Calculated properties

ligand substitution in aqueous medium ([Mo(OH)<sub>4</sub>(H<sub>2</sub>O)<sub>2</sub>] + C<sub>2</sub>H<sub>5</sub>NO<sub>2</sub> ⇄ [Mo(C<sub>2</sub>H<sub>4</sub>NO<sub>2</sub>)(OH)<sub>3</sub>(H<sub>2</sub>O)] + 2 H<sub>2</sub>O), ligand, in any protonation state: glycinate | ωB97M-V/SMD//B3LYP-D4 with 12 explicit outer waters (remark: not checked against measurements, and ωB97M-V/SMD's mean absolute error on binding constants is 2.5 log units) | log K value for the reaction at 25 °C: 4.3 | standard-state reaction Gibbs free energy (25 °C): -24.3 kJ/mol
bare (0001) face of beta-Si<sub>3</sub>N<sub>4</sub>, C atom (bonded to 3 C) of intact adsorbed Pt(MeCp)Me3, surface concentration Γ = 0.67 nm⁻² | r2SCAN on r2SCAN+rVV10 geometries (remark: the surface is metastable, as it has a lower form; partly dissociated, with a bond stretched by over 18%; at best metastable, as a reacted form is lower) | ground-state Bader charge of C: -0.07 e | q<sub>Bader</sub>(C) with the core hole (hole charge included): -1.21 e | adsorbate Bader electron gain in the core-hole state (overstates charge transfer): 0.20
hexagonal La<sub>2</sub>O<sub>3</sub>, complex of H in an interstitial position and substitutional Zr on the La site (H<sub>i</sub>–Zr<sub>La</sub>), O site (4 × La, 2.37–2.45 Å), q = +2 | r²SCAN (remark: such values missed their lab check) | O 1s binding energy shift relative to defect-free bulk in the initial-state approximation (single atom 3.5 Å from the defect centre): 0.29 eV | O 1s binding energy shift relative to defect-free bulk in the initial-state approximation (single atom 3.8 Å from the defect centre): 0.29 eV
Ti (space group P6<sub>3</sub>/mmc, hexagonal), vacancy-assisted Ni migration, substitutional on the Ti site, paired with V_Ti | RPBE on r2SCAN geometries (remark: the same calculation in r2SCAN missed its lab check on differences between solutes; a lower path may be missing) | E<sub>a</sub> for diffusion, equilibrium c<sub>v</sub>: 2.71 eV | diffusion activation energy at constant vacancy concentration: 0.63 eV
Ir(111)-(2×2)-O (fcc hollow, 1/4 ML), band of the skeletal bend at CH bonded to two C and Ir (the 3rd highest in wavenumber of 4 such; one mode per cell) at the reacting site after the step RuCp2 → Ru(C5H5)* + C5H5*, 1.0 nm² per periodic cell | r2SCAN+rVV10 (remark: such values missed their lab check in r2SCAN+rVV10; the product may have lower forms) | ν̃_harm: 608 cm^-1 | vibrational wavenumber in the harmonic approximation with hydrogen exchanged for deuterium: 540 cm^-1
bare Rh(111), band of the up-and-down vibration of H bonded to three Rh (one mode per cell) at the reacting site before the step C5H5* + H* → CpH (earlier: CpH dissociates at a bond to H), 1.0 nm² cell | GGA-PBEsol (remark: not checked against measurements) | per-cell infrared absorption intensity for light polarized normal to the surface: 0.2 km/mol
amorphous phase of In-Ga-Zn-O with 3:1:1 cation stoichiometry, O atom (bonded to 1 In, 1 Ga and 2 Zn; 2.77 Å from the defect) at an O vacancy with one H 3.9 Å away (charge -1; as H on metal; the missing O was bonded to 2 In and 1 Zn; the metals nearest to the vacant site are Ga at 1.1 Å, Zn at 1.8 Å, Zn at 2.0 Å, In at 3.3 Å and Zn at 3.4 Å) | HSE06 on r2SCAN geometries (remark: such values missed their lab check; a learned potential made the glass; it may ionize in a larger cell; metals trap two of the electrons, and in HSE06 such forms are almost never as stable as charge +1) | ¹⁷O quadrupole coupling C_Q (eQV_zz/h): 3.40 MHz
clean Cu(111) surface after addition of 4.6 F/nm², recoil ejection of Cu from the surface, single MD trajectory, 5.57 eV outward normal recoil of Cu (9 Cu-Cu, 1 Cu-F surface bonds, depth 1.45 Å below the top atom), cell area 0.66 nm², 0 K | r2SCAN molecular dynamics (remark: may be off, as the trajectory didn't conserve energy well) | atomic-sphere-projected spin magnetic moment of the copper at 14.14 fs into the trajectory: 0.00 μ_B | atomic-sphere-projected spin magnetic moment of the copper at 26.02 fs into the trajectory: 0.00 μ_B | atomic-sphere-projected spin magnetic moment of the copper at 41.41 fs into the trajectory: 0.00 μ_B | atomic-sphere-projected spin magnetic moment of the copper at 58.52 fs into the trajectory: 0.00 μ_B | atomic-sphere-projected spin magnetic moment of the copper at 77.91 fs into the trajectory: 0.00 μ_B | atomic-sphere-projected spin magnetic moment of the copper at 100.79 fs into the trajectory: 0.00 μ_B
aqueous conversion of [TiO(C2H6O2)(H2O)3]²⁺ (distorted octahedral, singlet, ligand bound by 2 alcohol OH, protonated at coordinated alcohol O ×2) to [Ti(C2H5O2)(OH)(H2O)3]²⁺ (octahedral, singlet, ligand bound by 1 alcohol O and 1 alcohol OH, protonated at coordinated alcohol O), balanced by liquid water; ligand, in any protonation state: ethylene glycol | PBE0-D3(BJ)/SMD//B3LYP-D4 with no outer waters (remark: not checked against measurements) | standard-state Gibbs free energy change (25 °C): -4.2 kJ/mol
Zr<sub>2</sub>Al<sub>2</sub>O<sub>7</sub> glass, reaction Zr-O + H2 → Zr-H + H-O of one molecule with one Zr-O bond, at one 2.21 Å bond picked as typical, with the attacked Zr bonded to 7 O, and the leaving O to 2 Al and 1 Zr at angles of 97° and 139° to the bond, before the molecule comes | r2SCAN+rVV10 (remark: a learned potential made the glass) | Bader charge on the attacked Zr atom: 2.68 e | QTAIM charge of the leaving O atom: -1.58 e
amorphous phase of In-Ga-Zn-O with 5:1:6 cation stoichiometry, Zn atom (bonded to 5 O; 2.47 Å from the defect) at interstitial H (charge +1; as a hydroxyl; nearest metals Zn at 2.5 Å, Zn at 2.5 Å, Zn at 2.5 Å, Zn at 2.6 Å and Zn at 2.8 Å) | r²SCAN (remark: such values missed their lab check; a learned potential made the glass; includes a lasting rearrangement of the glass) | ⁶⁷Zn quadrupolar coupling constant C_Q: 16.9 MHz | quadrupolar asymmetry parameter η<sub>Q</sub>: 0.25
antiparallel bilayer of CdI<sub>2</sub>-type ZnBr<sub>2</sub> on ZrS<sub>2</sub> with AbC BaC stacking, stacking order: bottom → top, anions: uppercase, in-plane lattices: strained to match | optB86b-vdW (remark: not checked against measurements) | E<sub>v</sub> vs. top-surface vacuum level: -6.541 eV | E<sub>CBM</sub> − E<sub>vac</sub> (top side): -5.348 eV
the reaction SiF2CH3* → SiFCH3* + F* on Si/Ti-terminated C54-TiSi2(131) (axes a < b < c) | rev-vdW-DF2 (remark: a reactant or product has no intact minimum; further bonds break past the saddle) | silicon-fluorine distance in the activated complex (bond being broken): 2.04 Å | abs(ν<sub>imag</sub>) at the TS, rigid slab: 147 cm^-1 | q<sub>Bader</sub>(ads) at the TS: -0.59 e | ZPE(TS) − ZPE(reactant state): -0.01 eV
HfO<sub>4</sub>Zr (space group Pc, monoclinic), complex of an O-site vacancy and substitutional Ta on the Hf site (VO–TaHf), polar orthorhombic phase, Hf and Zr in alternate (001) planes, charge -2, spin 1/2, on the O site with 1 Hf and 2 Zr at a mean 2.11 Å, about C1 symmetry, nucleus: Zr with 6 O at 2.16 to 2.46 Å and 1 Ta at 2.83 Å, 2.83 Å from the atom with the most spin | r2SCAN on HSE06 geometries (remark: hardly checked against measurements for such a metal; the isotropic part lacks core polarization; in a test radical the isotropic part was over 25% off the all-electron value) | anisotropic component (A∥ − A<sub>iso</sub>)/2 of the ⁹¹Zr hyperfine tensor: 4.09 MHz
gaseous WOF2, name: difluorooxotungsten | binary-encounter-Bethe (BEB) theory on G0W0 levels//ωB97X-D3(BJ) (remark: not checked against measurements) | electron-impact TICS at 10 eV: 0.172 Å² | electron-impact TICS at 12 eV: 0.507 Å² | electron-impact TICS at 15 eV: 1.06 Å² | electron-impact TICS at 20 eV: 2.54 Å² | electron-impact TICS at 30 eV: 5.01 Å² | electron-impact TICS at 50 eV: 7.32 Å²
bare (111)-oriented platinum surface, ordered monolayer of the phosphonic acid C6H7O3P (R-PO(OH)2 → RPO3H* + ½ H2, R = phenyl) | optB88-vdW on rev-vdW-DF2 geometries (remark: not checked against measurements; a small difference, which magnifies errors) | energy change per molecule added on taking the packing density from 3.75 to 4.28 per nm² (negative if energy is released): -1.0 eV
polar orthorhombic (Pca21) Hf0.5Zr0.5O2 with Se on 6.25% of the anion sites, stress-free, one quasi-random Hf16Zr16O60Se4 cell | r2SCAN+rVV10 | direction-averaged clamped-strain static permittivity: 27.7 | long-axis (a) static dielectric constant, strain-clamped: 23.3 | static dielectric tensor component ε<sub>22</sub> at constant strain: 26.0 | low-frequency dielectric constant along [001], the polar axis, at constant strain: 33.7
an O vacancy with added 2 H near the interface of amorphous Al2O3 on SnO(001), 1.1 Å into the amorphous Al2O3 from interface 1 | HSE06+D3(BJ) (remark: one site in one model) | spin-only total magnetic moment of the supercell, charge state 0: 0.00 μ_B
antiparallel bilayer of CdI<sub>2</sub>-type ZnBr<sub>2</sub> on PtSe<sub>2</sub> with AbC AcB stacking, stacking order: bottom → top, anions: uppercase, in-plane lattices: strained to match | optB86b-vdW (remark: not checked against measurements) | computed band-gap energy: 1.36 eV
amorphous phase of In-Ga-Zn-O with 1:4:1 cation stoichiometry, Ga atom (bonded to 5 O at 1.87 to 2.09 Å), defect-free, melt-quenched sample 5 | r2SCAN with semicore states (remark: such values missed their lab check; a learned potential made the glass) | ⁷¹Ga quadrupole coupling C_Q (eQV_zz/h): -27.6 MHz
bare (0001)-oriented ruthenium surface, N atom (bonded to C and Ta, and to Ru of the surface) of intact adsorbed Ta(NtBu)(NEt2)3, surface concentration Γ = 0.63 nm⁻² | RPBE ΔSCF on r2SCAN+rVV10 geometries (remark: not checked against measurements) | core-level N 1s binding-energy shift (relative to N bonded to C and Ta in gaseous Ta(NtBu)(NEt2)3, after adding the adsorbate-free surface's work function): 0.17 eV
a Si dangling bond (backed by two Ge and one O) near the interface of HfO2/SiO2 on Si0.75Ge0.25(001) strained to Si, 0.4 Å into the Si0.75Ge0.25 from interface 4, the lower (001) face of Si0.75Ge0.25 against SiO2, total charge +1, reaction: Si-H → bare Si + H on a nearby anion | HSE (remark: one path at one site in one model; the products have a lower arrangement; this method missed its lab check) | final-state energy relative to the neutral passivated site and a hole at the Si<sub>0.75</sub>Ge<sub>0.25</sub> valence-band maximum: 2.38 eV
diamond cubic Si (space group Fd-3m), In on Si's site next to Se on Si's site, charge 0, spin 1/2, about C3v symmetry | PBEsol on HSE06 geometries (remark: probably depends on the cell's size) | total indium spin population: 0.02 electrons | total selenium spin population: 0.04 electrons | total silicon spin population: 0.94 electrons
gaseous RuI2(CO)2, name: dicarbonyldiiodoruthenium | binary-encounter-Bethe (BEB) theory on G0W0 levels//ωB97X-D3(BJ) (remark: not checked against measurements) | electron-impact TICS at 70 eV: 21.9 Å² | electron-impact TICS at 100 eV: 20.9 Å² | electron-impact TICS at 200 eV: 16.4 Å² | electron-impact TICS at 500 eV: 9.55 Å² | electron-impact TICS at 1000 eV: 5.78 Å²